First-principles data

HSE06 predicts that orthorhombic strontium aluminum ruthenium oxide (Sr4AlRuO8) (Cmmm) has a high-frequency dielectric constant ε∞ of 4.40, an optical refractive index of 2.10, a birefringence of 0.097, a sub-bandgap reflectance of 0.126 and an electronic polarizability volume of 23.4 Å³ per formula unit.
r2SCAN gives orthorhombic Cu2SiSe3 (Cmc21) an average Cu vibrational frequency ωav of 119 cm⁻¹, an average Si vibrational frequency ωav of 336 cm⁻¹ and an average Se vibrational frequency ωav of 161 cm⁻¹.